rhombohedral C1 N3 Zr6 [R3] by r2SCAN meta-GGA → enthalpy of formation -1.36 eV/atom
hexagonal thallium gold selenide (Tl₄Au₆Se₅) [P6̄2c] by HSE06 hybrid DFT → calculated bandgap energy 1.64 eV